## alpha-cristobalite O2Si, boron-for-silicon substitution, site fraction 1/8
WC results
total magnetic moment per cell: 1 μB
largest atomic spin magnetic moment: 0.234 μB

## NiPtSi2 [Pmn21], (100) face, 7.0 Å thin film
r2SCAN results
remark: doubtful: it includes the strain energy of another functional's geometry
γ_surf: 1.72 J/m^2